DFT results

r2SCAN+rVV10 gives vacancy-compensated C-doped tetragonal HfO2 (P42/nmc), with C on 3.12% of anion sites and vacancies on 3.12% of O sites (stress-free, Hf32C2O60 cell) (remark: the tetragonal cell is distorted, and is tetragonal only on average) a mean qB(Hf) of 2.70 e, a mean qB(O) of -1.37 e and a mean qB(C) of -2.08 e.
r2SCAN+rVV10 predicts that the monoclinic P21/c phase of Hf0.5Zr0.5O2 with 3.12% uncompensated vacancies on the O sublattice (clamped to the polar phase's (001) plane at -2% biaxial strain, in its own lowest orientation, one quasi-random Hf16Zr16O62 cell) has a mean qB(Hf) of 2.71 e, a mean qB(Zr) of 2.52 e and a mean qB(O) of -1.35 e.